DFT results

MgCd3S2TeSe (space group Cm) | HSE06 (remark: doubtful: it includes the strain energy of another functional's geometry) | alloy formation enthalpy from the Fmm2 parent compounds MgCd₃S₂Se₂ and MgCd₃S₂Te₂: 1.862 meV/atom